Simulation summary

With CCSD(T)//ωB97X-D3(BJ), we obtain for the gas-phase ion-pair formation e⁻ + Se(SiMe3)F → SeF⁻ + SiMe3⁺ + e⁻ (remark: not checked against measurements) a thermodynamic energy threshold E<sub>thr</sub> at 0 K of 7.37 eV.

Calculations on Ta at the coincidence interface of Cu(111) with β-Si3N4(0001) (one solute atom per 0.50 nm², matched at 9:1 surface cells, rotated by 0°, Si3N4 strained by -0.3% and -0.3%) with PBEsol (remark: the same calculation in r2SCAN missed its lab check; an idealized interface, with no sites tried inside the Si3N4; the fracture surfaces are metastable; the conductor would break within itself first; includes a transfer of charge that parted faces wouldn't have) yield a Rice-Wang ΔW<sub>sep</sub> per solute, solute retained on the cleaved Si<sub>3</sub>N<sub>4</sub> surface (< 0 embrittling) of -0.73 eV.

With HSE06, we obtain for the complex formed by the H interstitial and the N interstitial (H<sub>i</sub>–N<sub>i</sub>) in monoclinic HfO<sub>2</sub> (minimum-energy configuration at every charge state) (remark: not checked against measurements) a thermodynamic transition level ε(+2/0) relative to the valence band maximum at a hydrostatic volumetric strain of -1.5% of 2.075 eV, a thermodynamic transition level ε(+2/0) relative to the valence band maximum at a hydrostatic volumetric strain of +1.5% of 2.124 eV, a thermodynamic transition level ε(+2/0) relative to the valence band maximum under -2% biaxial strain in the (001) plane of 2.101 eV, a thermodynamic transition level ε(+2/0) relative to the valence band maximum under +2% biaxial strain in the (001) plane of 2.140 eV, a (+2/0) charge transition level above the VBM at -1% strain under uniaxial stress along [100] of 2.082 eV and a (+2/0) charge transition level above the VBM at +1% strain under uniaxial stress along [100] of 2.111 eV.

Calculations on the gas-phase reaction BiH2Ph → BiH + C6H6 with transition-state theory on ωB97M(2)//PBE0-D3(BJ) (remark: not checked against measurements; the products need a change of spin) yield a log10 of the high-pressure-limit rate constant in s⁻¹ at 200 °C of -0.8, a log10 of the high-pressure-limit rate constant in s⁻¹ at 300 °C of 1.6 and a log10 of the high-pressure-limit rate constant in s⁻¹ at 400 °C of 3.3.

Calculations on the gas-phase dissociation FeCp(NH2) → FeCp + NH2 with ωB97M-V//ωB97X-D3(BJ) (remark: not checked against measurements; a ground state's spin is unsure) yield a BDE at 0 K of 3.77 eV.

Calculations on the gas-phase dissociative electron attachment e⁻ + SiMeF3 → SiF3 + CH3⁻ with B2GP-PLYP-D3(BJ)//ωB97X-D3(BJ) (remark: not checked against measurements) yield a thermodynamic energy threshold E<sub>thr</sub> at 0 K of 4.32 eV.

Calculations on a single N-for-O substitution in an amorphous oxide with cation composition In:Ga:Zn = 4:1:1 (for E<sub>F</sub> at the conduction band minimum and ½N<sub>2</sub> and ½O<sub>2</sub> reservoirs, at the oxygen site formerly bound to indium at 2.07, 2.10 and 2.23 Å) with HSE06 (remark: a learned potential made the glass; not checked against measurements, and a related check on crystals missed; a single hole may be bound too weakly; one site in one model) yield a formation energy in charge state 0 of 4.71 eV.

Calculations on gaseous Ir(SiH2Cl)(CO)3 with ωB97X-D3(BJ) yield a net dipole moment of 2.73 D.

With r2SCAN-D4//ωB97X-D3(BJ), we obtain for gaseous Ru(CO)(NH3)⁺ (quartet, cation of: ammine(carbonyl)ruthenium) (remark: a ground state's spin is unsure) an E<sub>el</sub>(doublet) − E<sub>el</sub>(quartet) of 0.15 eV.

Calculations on CHCHCHCHCH adsorbed on Si-terminated NbSi2(10-12) with rev-vdW-DF2 yield a Bader net charge Q<sub>ads</sub> of -2.03 e, a Δφ on adsorption at 1.53 nm² per adsorbate of -0.47 eV and a highest unscaled harmonic adsorbate frequency ω<sub>max</sub> of 3031 1/cm.

Calculations on MoOCl4 adsorbed on hydroxylated monoclinic ZrO<sub>2</sub> (-111) surface with a bridging OH density of 4.5 nm⁻² (1.33 nm² periodic slab, gas held at 10 Pa) with transition-state theory on rev-vdW-DF2//r2SCAN+rVV10 (remark: not checked against measurements; includes a rearrangement of the surface) yield a log10 θ<sub>eq</sub> of the intact molecule at 250 °C, neglecting reactions of 0.0.

Calculations on the reaction Ta((CH3)3CN)(N(CH3)2)(NH)* → Ta((CH3)3CN)(N(CH3)2)N* + H* on N-terminated ε-TaN(10-11) with harmonic transition-state theory on rev-vdW-DF2 (remark: this method missed its lab check on barriers) yield a decadic logarithm of the forward rate coefficient in s⁻¹ at 200 °C of 2.8, a decadic logarithm of the forward rate coefficient in s⁻¹ at 300 °C of 4.4, a decadic logarithm of the forward rate coefficient in s⁻¹ at 400 °C of 5.6 and a log10(k<sub>rev</sub>/s⁻¹) at 300 °C, per site at unit coverages of -0.8.